Simulation summary

| Compound | Case | Functional | Remark | AR_↑ [fΩ m²] | RA of the spin-down channel alone [fΩ m²] |
|---|---|---|---|---|---|
| Co substituted on the Sc site at the Al3Sc (L1₂) Σ3 (112)[1-10] symmetric tilt boundary | 1.22 solute atoms per nm² | LDA + Landauer transport | the same calculation in r2SCAN missed its lab check on pure metals' clean boundaries; what a magnetic solute adds depends strongly on the functional; the functionals differ on the solute's moment; may not be converged; its magnetic state is unsure | 3.91 | 3.91 |
| ruthenium at a Σ7 (321)[-111] symmetrical tilt grain boundary in face-centered cubic copper | substituting for Cu, 1.05 solute atoms per nm² | r2SCAN + Landauer transport | this method missed its lab check on pure metals' clean boundaries; what a magnetic solute adds depends strongly on the functional; the functionals differ on the solute's moment; may not be converged | 0.539 | 0.755 |
| Mn impurity in a Σ3(110) twist boundary of BCC Mo | substituting for Mo, 2.37 solute atoms per nm² | r2SCAN + Landauer transport | this method missed its lab check on pure metals' clean boundaries; the functionals differ widely on the added resistance; what a magnetic solute adds depends strongly on the functional; the functionals differ on the solute's moment; may not be converged | 1.82 | 1.76 |